Computed values

Task: estimate the r2SCAN meta-GGA result for Er-doped polar orthorhombic Hf₀.₅Zr₀.₅O₂ (Pca2₁) with Er on 6.25% of cation sites and charge-compensating vacancies on 1.56% of O sites (zero stress, single Hf₁₅Zr₁₅Er₂O₆₃ SQS, single domain, axis 1 ∥ long axis, axis 3 ∥ P (fluorite reference)) (remark: not checked against measurements).
Answer: elastic stiffness constant C11 356 GPa, elastic stiffness constant C22 385 GPa, elastic stiffness constant C33 384 GPa, elastic stiffness constant C23 127 GPa, elastic stiffness constant C13 109 GPa and elastic stiffness constant C12 141 GPa

Q: What does r2SCAN+rVV10 give for Mg and Hf co-doped wurtzite GaN (8.33% and 8.33% of cation sites, respectively) ((0001) film, biaxial strain ε = +2%, one Ga₄₀Mg₄Hf₄N₄₈ quasirandom cell, no domain walls) (remark: not checked against measurements)?
A: The elastic stiffness constant C11 is 295 GPa, the elastic stiffness constant C12 is 111 GPa, the elastic stiffness constant C13 is 99 GPa, the elastic stiffness constant C33 is 286 GPa and the elastic stiffness constant C44 is 92 GPa.

Q: What does DFT-LDA give for wz-AlN with a cation-site La concentration of 8.33% ((0001) film, biaxial strain ε = -3%, one Al₄₄La₄N₄₈ quasirandom cell, no domain walls) (remark: not checked against measurements)?
A: The elastic stiffness constant C11 is 363 GPa, the elastic stiffness constant C12 is 178 GPa, the elastic stiffness constant C13 is 124 GPa, the elastic stiffness constant C33 is 389 GPa and the elastic stiffness constant C44 is 79 GPa.

Task: estimate the DFT-LDA result for Sb-doped polar orthorhombic ZrO₂ (Pca2₁) with Sb on 18.8% of cation sites and charge-compensating vacancies on 4.69% of O sites (zero stress, single Zr₂₆Sb₆O₆₁ SQS, single domain, axis 1 ∥ long axis, axis 3 ∥ P (fluorite reference)) (remark: not checked against measurements).
Answer: elastic stiffness constant C11 301 GPa, elastic stiffness constant C22 303 GPa, elastic stiffness constant C33 307 GPa, elastic stiffness constant C23 116 GPa, elastic stiffness constant C13 100 GPa and elastic stiffness constant C12 122 GPa

Q: What does r2SCAN+rVV10 give for wz-BeO with a cation-site Mg concentration of 16.7% (zero stress, one Be₄₀Mg₈O₄₈ special quasirandom structure (SQS), single-domain) (remark: not checked against measurements)?
A: The elastic stiffness constant C11 is 370 GPa, the elastic stiffness constant C12 is 132 GPa, the elastic stiffness constant C13 is 113 GPa, the elastic stiffness constant C33 is 361 GPa and the elastic stiffness constant C44 is 118 GPa.

Task: estimate the DFT (PBEsol) result for wz-GaN with a cation-site Y concentration of 33.3% ((0001) film, biaxial strain ε = -3%, one Ga₃₂Y₁₆N₄₈ quasirandom cell, no domain walls) (remark: not checked against measurements).
Answer: elastic stiffness constant C11 226 GPa, elastic stiffness constant C12 125 GPa, elastic stiffness constant C13 121 GPa, elastic stiffness constant C33 252 GPa and elastic stiffness constant C44 39 GPa

Q: What does DFT (PBEsol) give for wz-Al₀.₆₇Sc₀.₃₃N with a cation-site B concentration of 16.7% ((0001) film, biaxial strain ε = +3%, one Al₂₄Sc₁₆B₈N₄₈ quasirandom cell, no domain walls) (remark: not checked against measurements)?
A: The elastic stiffness constant C11 is 230 GPa, the elastic stiffness constant C12 is 118 GPa, the elastic stiffness constant C13 is 116 GPa, the elastic stiffness constant C33 is 149 GPa and the elastic stiffness constant C44 is 106 GPa.

Task: estimate the r2SCAN+rVV10 result for Y-doped polar orthorhombic HfO₂ (Pca2₁) with Y on 12.5% of cation sites and charge-compensating vacancies on 3.12% of O sites (zero stress, single Hf₂₈Y₄O₆₂ SQS, single domain, axis 1 ∥ long axis, axis 3 ∥ P (fluorite reference)) (remark: not checked against measurements).
Answer: elastic stiffness constant C11 347 GPa, elastic stiffness constant C22 387 GPa, elastic stiffness constant C33 391 GPa, elastic stiffness constant C23 134 GPa, elastic stiffness constant C13 116 GPa and elastic stiffness constant C12 150 GPa

Q: What does r2SCAN+rVV10 give for wurtzite-type Al₀.₆₇Sc₀.₃₃N doped with hafnium on 2.08% of the cation sites and carbon on 2.08% of the anion sites (zero stress, one Al₃₁Sc₁₆HfCN₄₇ special quasirandom structure (SQS), single-domain) (remark: not checked against measurements)?
A: The elastic stiffness constant C11 is 309 GPa, the elastic stiffness constant C12 is 155 GPa, the elastic stiffness constant C13 is 134 GPa, the elastic stiffness constant C33 is 197 GPa and the elastic stiffness constant C44 is 107 GPa.

Task: estimate the DFT (PBEsol) result for wz-AlN with a cation-site Sc concentration of 8.33% ((0001) film, biaxial strain ε = +2%, one Al₄₄Sc₄N₄₈ quasirandom cell, no domain walls) (remark: not checked against measurements).
Answer: elastic stiffness constant C11 323 GPa, elastic stiffness constant C12 117 GPa, elastic stiffness constant C13 114 GPa, elastic stiffness constant C33 246 GPa and elastic stiffness constant C44 115 GPa

Task: estimate the DFT-LDA result for Yb-doped polar orthorhombic Hf₀.₅Zr₀.₅O₂ (Pca2₁) with Yb on 6.25% of cation sites and charge-compensating vacancies on 1.56% of O sites (zero stress, single Hf₁₅Zr₁₅Yb₂O₆₃ SQS, single domain, axis 1 ∥ long axis, axis 3 ∥ P (fluorite reference)) (remark: not checked against measurements).
Answer: elastic stiffness constant C11 398 GPa, elastic stiffness constant C22 393 GPa, elastic stiffness constant C33 383 GPa, elastic stiffness constant C23 136 GPa, elastic stiffness constant C13 134 GPa and elastic stiffness constant C12 167 GPa

Task: estimate the DFT-LDA result for wurtzite Al0.75Sc0.25N with B on 8.33% of the cation sites ((0001) film at -3% biaxial strain, one quasi-random Al32Sc12B4N48 cell, single domain) (remark: not checked against measurements).
Answer: elastic stiffness constant C11 319 GPa, elastic stiffness constant C12 162 GPa, elastic stiffness constant C13 128 GPa, elastic stiffness constant C33 297 GPa and elastic stiffness constant C44 75 GPa

Task: estimate the r2SCAN+rVV10 result for O-doped wurtzite Al₀.₆₇Sc₀.₃₃N with O on 12.5% of anion sites and charge-compensating vacancies on 4.17% of cation sites (zero stress, one Al₃₀Sc₁₆N₄₂O₆ special quasirandom structure (SQS), single-domain) (remark: not checked against measurements).
Answer: elastic stiffness constant C11 279 GPa, elastic stiffness constant C12 140 GPa, elastic stiffness constant C13 117 GPa, elastic stiffness constant C33 187 GPa and elastic stiffness constant C44 95 GPa

Task: estimate the DFT-LDA result for polar orthorhombic (Pca21) ZrO2 with Si on 6.25% of the cation sites (stress-free, one quasi-random Zr30Si2O64 cell, single domain, axis 1 the long one and 3 along the polarization as counted from fluorite) (remark: not checked against measurements).
Answer: elastic stiffness constant C11 332 GPa, elastic stiffness constant C22 370 GPa, elastic stiffness constant C33 379 GPa, elastic stiffness constant C23 133 GPa, elastic stiffness constant C13 117 GPa and elastic stiffness constant C12 132 GPa

Task: estimate the r2SCAN meta-GGA result for polar orthorhombic (Pca21) Hf0.5Zr0.5O2 with C on 3.12% of the cation sites (stress-free, one quasi-random Zr16Hf15CO64 cell, single domain, axis 1 the long one and 3 along the polarization as counted from fluorite) (remark: not checked against measurements).
Answer: elastic stiffness constant C11 349 GPa, elastic stiffness constant C22 378 GPa, elastic stiffness constant C33 382 GPa, elastic stiffness constant C23 126 GPa, elastic stiffness constant C13 105 GPa and elastic stiffness constant C12 131 GPa

Q: What does r2SCAN meta-GGA give for Zn and Zr co-doped wurtzite GaN (8.33% and 8.33% of cation sites, respectively) (zero stress, one Ga₄₀Zn₄Zr₄N₄₈ special quasirandom structure (SQS), single-domain) (remark: not checked against measurements)?
A: The elastic stiffness constant C11 is 324 GPa, the elastic stiffness constant C12 is 134 GPa, the elastic stiffness constant C13 is 104 GPa, the elastic stiffness constant C33 is 331 GPa and the elastic stiffness constant C44 is 85 GPa.

Q: What does r2SCAN meta-GGA give for wz-ZnO with a cation-site Mg concentration of 50% ((0001) film, biaxial strain ε = -3%, one Zn₂₄Mg₂₄O₄₈ quasirandom cell, no domain walls) (remark: not checked against measurements)?
A: The elastic stiffness constant C11 is 219 GPa, the elastic stiffness constant C12 is 130 GPa, the elastic stiffness constant C13 is 109 GPa, the elastic stiffness constant C33 is 253 GPa and the elastic stiffness constant C44 is 37 GPa.

Q: What does r2SCAN+rVV10 give for wz-GaN with a cation-site Sc concentration of 33.3% ((0001) film, biaxial strain ε = -2%, one Ga₃₂Sc₁₆N₄₈ quasirandom cell, no domain walls) (remark: not checked against measurements)?
A: The elastic stiffness constant C11 is 304 GPa, the elastic stiffness constant C12 is 157 GPa, the elastic stiffness constant C13 is 132 GPa, the elastic stiffness constant C33 is 285 GPa and the elastic stiffness constant C44 is 66 GPa.

Q: What does DFT-LDA give for wz-Al₀.₇₅Sc₀.₂₅N with a cation-site Lu concentration of 8.33% (zero stress, one Al₃₂Sc₁₂Lu₄N₄₈ special quasirandom structure (SQS), single-domain) (remark: not checked against measurements)?
A: The elastic stiffness constant C11 is 300 GPa, the elastic stiffness constant C12 is 156 GPa, the elastic stiffness constant C13 is 138 GPa, the elastic stiffness constant C33 is 204 GPa and the elastic stiffness constant C44 is 98 GPa.

Task: estimate the r2SCAN meta-GGA result for Eu-doped polar orthorhombic HfO₂ (Pca2₁) with Eu on 6.25% of cation sites and charge-compensating vacancies on 1.56% of O sites (zero stress, single Hf₃₀Eu₂O₆₃ SQS, single domain, axis 1 ∥ long axis, axis 3 ∥ P (fluorite reference)) (remark: not checked against measurements).
Answer: elastic stiffness constant C11 359 GPa, elastic stiffness constant C22 389 GPa, elastic stiffness constant C33 387 GPa, elastic stiffness constant C23 127 GPa, elastic stiffness constant C13 108 GPa and elastic stiffness constant C12 140 GPa

Task: estimate the HSE06 hybrid DFT result for polar o-Hf₀.₅Zr₀.₅O₂ co-doped on the cation sublattice with Ga (6.25%) and Ta (6.25%) (zero stress, single Hf₁₄Zr₁₄Ga₂Ta₂O₆₄ SQS, single domain, axis 1 ∥ long axis, axis 3 ∥ P (fluorite reference)) (remark: not checked against measurements).
Answer: elastic stiffness constant C11 296 GPa, elastic stiffness constant C22 394 GPa, elastic stiffness constant C33 398 GPa, elastic stiffness constant C23 128 GPa, elastic stiffness constant C13 79 GPa and elastic stiffness constant C12 111 GPa

Task: estimate the r2SCAN meta-GGA result for wurtzite Zn₀.₆₇Mg₀.₃₃O doped with Li on 4.17% of cation sites and charge-compensated by vacancies on 2.08% of the O sites (zero stress, one Zn₃₀Mg₁₆Li₂O₄₇ special quasirandom structure (SQS), single-domain) (remark: not checked against measurements).
Answer: elastic stiffness constant C11 191 GPa, elastic stiffness constant C12 110 GPa, elastic stiffness constant C13 97 GPa, elastic stiffness constant C33 176 GPa and elastic stiffness constant C44 42 GPa

Task: estimate the HSE06 hybrid DFT result for Pca21-phase ZrO₂ with yttrium on 6.25% of its cation sites, 1.56% of its O sites vacant to compensate and a further 3.12% vacant without compensation (zero stress, single Zr₃₀Y₂O₆₁ SQS, single domain, axis 1 ∥ long axis, axis 3 ∥ P (fluorite reference)) (remark: not checked against measurements).
Answer: elastic stiffness constant C11 329 GPa, elastic stiffness constant C22 373 GPa, elastic stiffness constant C33 369 GPa, elastic stiffness constant C23 124 GPa, elastic stiffness constant C13 102 GPa and elastic stiffness constant C12 128 GPa

Q: What does r2SCAN meta-GGA give for polar orthorhombic (Pca21) HfO2 with Mg on 3.12% of the cation sites and compensating vacancies on 1.56% of the O sites ((111) film at +2% biaxial strain, one quasi-random Hf31MgO63 cell, single domain, axis 1 the long one and 3 along the polarization as counted from fluorite) (remark: not checked against measurements)?
A: The elastic stiffness constant C11 is 254 GPa, the elastic stiffness constant C22 is 375 GPa, the elastic stiffness constant C33 is 380 GPa, the elastic stiffness constant C23 is 109 GPa, the elastic stiffness constant C13 is 59 GPa and the elastic stiffness constant C12 is 86 GPa.